Computed values

Ba3Ge2N6Sr2 (space group C2/m) was studied in r²SCAN with the gap of HSE06, with independent particles, where its extinction coefficient k of the film at 193 nm equals 1.16 and its thin-film refractive index (n) at λ = 193 nm equals 2.19.

Within r²SCAN, with independent particles, NiIr2Sn3 (space group P-6m2) is found to have an extinction coefficient k of the film at 193 nm of 2.55, a thin-film refractive index (n) at λ = 193 nm of 1.96 and an absorber thickness for OD = 3 at λ = 193 nm of 41 nm.